DFT results

DFT (r2SCAN) run on NiAl (Pm-3m), in shear on (112) along [11-1], other stresses relaxed (remark: past the first instability in r2SCAN) finished: stiffness of the softest long-wavelength acoustic mode at a shear strain of 14% = 7.0 GPa, stiffness of the softest long-wavelength acoustic mode at a shear strain of 17.5% = -0.2 GPa, stiffness of the softest long-wavelength acoustic mode at a shear strain of 28% = -15.9 GPa
r2SCAN with half a core hole run on non-crystalline In–Ga–Zn oxide with [In]:[Ga]:[Zn] = 3:2:1, O atom (neighbours Ga at 1.82 Å (which has 4 O), In at 2.11 Å (6 O), In at 2.22 Å (6 O)), no defects, quench #7, broadening = 1 eV, energy calibrated to expt. ZnO peak (remark: such values missed their lab check; a learned potential made the glass) finished: photon energy at which the O K-edge absorption cross section first reaches 0.25 Mb = 531.64 eV, spectral centroid Ec of the oxygen K-edge absorption in the range 528 to 548 eV = 538.64 eV, photon energy of the 1st of 3 absorption maxima at the oxygen K edge = 533.9 eV, O K-edge XAS peak position (peak 2 of 3) = 537.5 eV, oxygen K-edge NEXAFS peak position (3rd peak out of 3) = 545.1 eV
optB88-vdW//rev-vdW-DF2 run on Ru(dmbd)(CO) adsorbed on Al/Ru-terminated RuAl(110), dmbd: 2,3-dimethylbutadiene (remark: the same calculation in rev-vdW-DF2 missed its lab check) finished: ΔE_form (ref. Ru(s), CH₄(g), H₂O(g), H₂(g)) = 5.47 eV
DFT (r2SCAN) run on silicon(IV) oxide (SiO₂) (P4₂/mnm), (100) facet, rutile-type, O atom 2.20 Å beneath the top atom of a 16.7 Å slab with two oxygen-terminated surfaces, cut across a 0.47 Å interlayer gap, geometry optimized in the 1×1 cell finished: atomic displacement along the outward surface normal from the bulk-truncated position = -0.02 Å, lateral displacement relative to the bulk-terminated position = 0.05 Å, Bader effective charge Q = -1.65 e, shortest O-Si interatomic distance = 1.72 Å
r2SCAN molecular dynamics run on fluorinated monoclinic HfO₂(001) surface with 7.6 bridging fluorine atoms per square nanometre, recoil ejection of O from the surface, recoil of an O lying 0.21 Å below the topmost atom (2 O-Hf bonds to the surface) at 50° to the outward normal, random open azimuth, 1.06 nm² supercell at 0 K (remark: not checked against measurements; a weaker kick sends it skimming sideways, and might free it in the end; from the kinematics of one elastic head-on hit from behind, so not a sputtering threshold) finished: min. He ion impact energy for threshold recoil = 25.1 eV, min. Ne ion impact energy for threshold recoil = 16.3 eV, min. Ar ion impact energy for threshold recoil = 19.6 eV, min. Kr ion impact energy for threshold recoil = 29.8 eV, min. Xe ion impact energy for threshold recoil = 41.4 eV, minimum electron kinetic energy needed to reach the recoil threshold = 106 keV
optB88-vdW//rev-vdW-DF2 run on Al(CH₃)₂/Al-terminated Al₃Ti(110) with an Cl precoverage of 10.0 nm⁻², cell cross-section 1.4 nm^2 (remark: the same calculation in rev-vdW-DF2 missed its lab check on clean surfaces; the surface itself rearranges; the layer rearranges into a lower form than its reference; an adsorbed state may be short-lived; may include a further rebuilding of the surface) finished: E_form (ref. Al(s), CH₄(g), H₂(g)) = 0.05 eV
HSE06 on r2SCAN+rVV10 geometries run on AbbA-BccB-CaaC-AccA-stacked 4-layer GaS, stacking notation starts at the bottom, capitals mark anions (remark: not checked against measurements) finished: atom-averaged electrostatic potential of layer 2 minus that of layer 1 (counting from the bottom) = 0.0 mV, atom-averaged electrostatic potential of layer 3 minus that of layer 2 (counting from the bottom) = -6.7 mV, atom-averaged electrostatic potential of layer 4 minus that of layer 3 (counting from the bottom) = -7.0 mV
harmonic transition-state theory on optB88-vdW//rev-vdW-DF2 run on reaction Ru(PhEt)(chd)* → Ru(PhEt)* + chd* on Ru(10-11), PhEt: ethylbenzene, chd: 1,3-cyclohexadiene (remark: the same calculation in rev-vdW-DF2 missed its lab check on barriers; an adsorbed state has a lower form, perhaps behind a barrier; only an estimate, as no saddle converged) finished: log10(kf/s⁻¹) at 200 °C = -11.6, log10(kf/s⁻¹) at 300 °C = -7.1, log10(kf/s⁻¹) at 400 °C = -3.9
LAK ΔSCF on r2SCAN geometries run on non-crystalline In–Ga–Zn oxide with [In]:[Ga]:[Zn] = 2:1:1, In atom (neighbours O at 2.10, 2.14, 2.15, 2.16 and 2.17 Å; nearest metal Zn at 3.14 Å; 3.8 Å from the defect) at interstitial H (charge +1; as a hydroxyl; nearest metals Zn at 2.5 Å, In at 2.6 Å, Zn at 2.7 Å, Ga at 2.9 Å and Zn at 2.9 Å) (remark: not checked against measurements; a learned potential made the glass; includes a lasting rearrangement of the glass; without the cell's charged background, about 0.2 eV higher per unit of positive charge) finished: XPS chemical shift ΔEb of the In 3d level relative to its mean in the defect-free film = 0.11 eV
r2SCAN+rVV10 run on zero-bias junction of FE Hf₀.₅Zr₀.₅O₂(001) (Pca2_1) with Ta-terminated TaN(111) on both sides, 8 cation planes thick, ordered alloy, rock-salt TaN strained to fit the film, abrupt single-domain model, polarization counted from cubic fluorite, with 1/2 O added and 1/2 H added for each outermost cation at its top interface, polarized toward the top interface (remark: not checked against measurements; an electrode reconstructed; an electrode reconstructed in the reference capacitor; includes any change in the interface's reconstruction) finished: uncorrected OH incorporation energy at the interface, relative to the stoichiometric interface and to O₂ and H₂ at 0 K = -5.43 eV per OH added
r2SCAN+rVV10 run on pristine NiO(100) surface, etch step SOCl2(g) → Cl (on 1 Ni) + SOCl (on 2 Ni and 1 O), with the surface's Ni-O parted (SOCl2 breaking its S-Cl bond), 1.38 nm^2 surface supercell (remark: not checked against measurements; no Hubbard U; the path starts from an adduct; the saddle covers only a later part of the step; the saddle covers only part of the step; the saddle may be that of another motion) finished: reverse barrier = 0.17 eV
r2SCAN+rVV10 run on a free-standing (100) film of 8 cation layers cut from tetragonal (P42/nmc) Hf0.5Zr0.5O2, indexed on a 3.6 × 3.6 × 5.2 Å cell, Hf and Zr in alternate planes, with 1 HF taken up on each face per 37 Å² cell (remark: not checked against measurements; it may have no barrier to the lower form; only metastable) finished: avg. bond length (cation layer no. 1 from the surface, top/bottom avg.) = 2.081 Å, avg. bond length (cation layer no. 2 from the surface, top/bottom avg.) = 2.163 Å, avg. bond length (cation layer no. 3 from the surface, top/bottom avg.) = 2.144 Å, avg. bond length (cation layer no. 4 from the surface, top/bottom avg.) = 2.152 Å
DFT (PBEsol) run on zinc-blende-type AlN alloyed with Be and Ge at cation fractions of 8.33% and 8.33%, respectively, unstressed, disorder represented by a single Al₄₀Be₄Ge₄N₄₈ quasirandom cell (remark: not checked against measurements) finished: E − Ewz = 19.2 meV per formula unit
DFT (r2SCAN) run on gallium(III) antimonide (GaSb) (F4̄3m), sheared along [112̄] on the (111) plane with hydrostatic pressure held at 4 GPa, remaining stresses relaxed, stress and strain referenced to the hydrostatically compressed crystal finished: lowest phonon frequency at 21% shear strain (small-supercell wavevectors, translational modes excluded, negative if imaginary) = 1.33 THz
hybrid DFT (HSE06) run on wurtzite AlN (P63mc), Ge on Al's site next to S on N's site, charge +1, spin 1/2, about Cs symmetry, nucleus: Al with 4 N at 1.89 to 1.90 Å, 3.33 Å from the atom with the most spin (remark: this charge is never the stable one) finished: aluminum-27 nuclear quadrupole coupling eQV_zz/h = 1.33 MHz, electric field gradient asymmetry parameter = 0.20, ∫(ρ↑ − ρ↓) dV over the atom's Voronoi cell = 0.014 electrons, s-orbital spin population in the atom's PAW sphere = 0.004 electrons, integrated p spin density inside the atomic PAW sphere = 0.005 electrons, integrated d spin density inside the atomic PAW sphere = 0.001 electrons
r2SCAN+rVV10 run on uncovered amorphous InGaZnO₄, band of the rock of CH3 bonded to two Zn (mixed with the motion of the slab's own bonds; the lower in wavenumber of 2 such; one mode per cell) at the reacting site after the step AlMe2* → AlMe* + Me* (earlier: AlMe3 monomer dissociates at its bond to Me), supercell cross-section 1.2 nm² (remark: not checked against measurements; one small patch, and a learned potential made the glass; the product may have lower forms) finished: out-of-plane IR intensity per cell = 4.5 km/mol